H_i in amorphous InGaZnO4 generated with a cooling rate of 3 K/ps (EF = E_CBM, μ = ½E(H2)) was studied in DD-PBE0 (remark: a learned potential made the glass; not checked against measurements), where its standard deviation over samples of the formation energy at the most stable site, charge +1 equals 0.17 eV and its standard deviation σ over samples of the formation energy E_f(q = -1) at each sample's most stable site, with q = -1 limited to hydride geometries equals 0.12 eV.